In experiments on unstrained SnO (P4/nmm), the smallest direct gap is 2.5 eV. Calculations on alpha-SnO [P4/nmm, tetragonal] (sheared by +3.6% between the [001] and [110] axes) with r2SCAN meta-GGA (remark: doubtful: the gap is so narrow that the bands may be crossed or inverted) yield a computed direct gap E$_g$,dir of 2.233 eV.
With HSE06 hybrid DFT, we obtain for BiZnSrH [P3m1, trigonal] a computed direct gap E$_g$,dir of 1.242 eV.
Calculations on C$_3$H$_9$ClGe [P2$_1$/m, monoclinic] (fixed C$_3$H$_9$ClSi cell) with CAM-B3LYP yield a computed direct gap E$_g$,dir of 9.795 eV.
With mBJ, we obtain for Zn$_3$Be$_2$S$_5$ [R3m, rhombohedral] (+2.4% uniaxial strain parallel to [0001]) a computed direct gap E$_g$,dir of 3.872 eV.